Simulation summary

With SevenNet-0+D3(BJ) (machine-learned potential), we obtain for rhombohedral ThOHCl [R-3m] (remark: without LO-TO splitting) a top optical phonon of 1454 cm⁻¹.
Calculations on monoclinic Hf2Zr2TiCrN6 [C2] with r2SCAN+rVV10 (remark: not the ground state; doubtful: it includes the strain energy of another functional's geometry) yield an energy of formation of -1.76 eV per atom.
With DFT (r2SCAN), we obtain for hexagonal AuCu3 [P63/mmc] (constrained to the PdCu3 lattice) a resistivity from phonons at 300 K (in the basal plane) of 3.749 μΩ cm, a resistivity from phonons at 300 K (along c) of 2.340 μΩ cm, an electron-phonon coupling constant λ of 0.171 and an electrons' mean free path at 300 K of 29.21 nm. Experiment gives unstrained AuCu3 (Pm-3m) a resistivity of 5.5 μΩ cm (equilibrium atomic order at 150 C; measurement temperature not clearly stated). Experiment gives unstrained AuCu3 (ordered, Pm-3m) an electron–phonon coupling constant of 0.13 (4.2 K, ordered (annealed) alloy, point-contact lambda derived from spectra, point-contact spectroscopy).
Calculations on tetragonal Hf2Pt2TlSb [I-42d] with DFT-PBEsol yield a volume of 21.2 Å³ per atom.